| compound | functional | Zn-Cl bond length to the leaving ligand in the reactant [Å] | Wiberg-Mayer bond order to the leaving group (total) | inverse compliance constant of the breaking bond [N/m] | Bader charge of the leaving ligand in the reactant [e] | non-ZPE-corrected dissociation energy to fragments in their unrelaxed geometries [kJ/mol] |
|---|---|---|---|---|---|---|
| the gas-phase reaction ZnCl(OH) → Zn(OH) + Cl | PBE0-D3(BJ) | 2.065 | 0.52 | 271 | -0.56 | 440 |